Simulation summary

## α-PdCl2(110) surface, top Pd atom (originally bonded to 4 Cl) carrying 1 THF, surface area of 1.55 nm² per cell
r²SCAN+rVV10 results
remark: a state may be metastable
Bader charge of the Pd atom: 0.77 e
total ligand charge from Bader analysis: 0.13 e
outward shift of the Pd atom: 1.04 Å
shortest Pd–surface bond length: 2.29 Å
no. of Pd-surface bonds left: 3

## ferroelectric LiNbO3, Pd atom occupying a Nb lattice site (Pd_Nb)
r2SCAN meta-GGA results
palladium Bader net charge at a total defect charge of -5: 0.76 e